1. NbNiB3 (Cmcm): PBEsol net moment 0.00 μB per atom
2. ilmenite-type LiTaO3 (R-3): HSE06 net moment 0.00 μB per atom
3. Cu$_{3}$In$_{2}$GaSe$_{6}$ (C2): r2SCAN net moment 0.00 μB per atom
4. LaPt (Cmcm): r²SCAN+rVV10 net moment 0.00 μB per atom
5. Co$_{7}$InN$_{2}$ (Fm$\bar{3}$m): r2SCAN net moment 1.03 μB per atom
6. WHg7As8P8 (P1): r²SCAN+rVV10 net moment 0.00 μB per atom
7. Cu$_{3}$PS$_{4}$ (Pmn2$_{1}$): r²SCAN+rVV10 net moment 0.00 μB per atom
8. CaAg$_{2}$Te$_{2}$ (P$\bar{3}$m1): r²SCAN+rVV10 net moment 0.00 μB per atom
9. CrRe$_{2}$O$_{8}$ (P$\bar{3}$m1): r2SCAN (remark: the magnetic order is undecided) net moment 0.18 μB per atom
10. Zr$_{2}$Cu$_{2}$Ga$_{3}$ (Cmcm): r2SCAN net moment 0.00 μB per atom
11. Ag$_{8}$BiCd$_{16}$Al$_{7}$S$_{32}$ (I$\bar{4}$2m): r²SCANh net moment 0.00 μB per atom
12. Cu$_{2}$Sb (P4/nmm): PBEsol net moment 0.00 μB per atom
13. MgNb2O6 (P21/c): HSE06 net moment 0.00 μB per atom
14. W$_{2}$B$_{3}$ (Cmcm): r2SCAN net moment 0.00 μB per atom
15. YNiHg (Cmcm): r2SCAN net moment 0.00 μB per atom
16. Sc$_{2}$Mg$_{3}$Co (P4/mmm): r2SCAN net moment 0.00 μB per atom